With HSE06 on r2SCAN geometries, we obtain for Sb-substituted GaN (P63mc, N-site dopant fraction 2.78%, dopant concentration 1.2×10²¹ cm⁻³) (neutral dopants in a periodic supercell, undoped r2SCAN lattice parameters, without SOC) (remark: not checked against measurements) a theoretical mean energy of the lowest Sb p level in the gap (above the valence band edge) of 0.70 eV, a theoretical bottom of the lowest Sb p level in the gap (above the valence band edge) of 0.54 eV, a theoretical top of the lowest Sb p level in the gap (above the valence band edge) of 0.85 eV, a filling of the lowest Sb p level in the gap of 100 % and a share on Sb of the lowest Sb p level in the gap of 41 %.